Calculated properties

- ordered GaSb0.125As0.875 in F-43m: r2SCAN ρ 5.32 g/cm³, energy relative to the most stable decomposition products 18 meV/atom, cohesion energy 3.24 eV/atom
- LaO(NO3) in Amm2: r2SCAN ρ 4.56 g/cm³, cohesion energy 5.13 eV/atom
- Be13C5N2 in I-4m2: r2SCAN net magnetization 0.00 Bohr magnetons per atom
- RbY4Ge5 in Cmcm: PBEsol net magnetization 0.00 Bohr magnetons per atom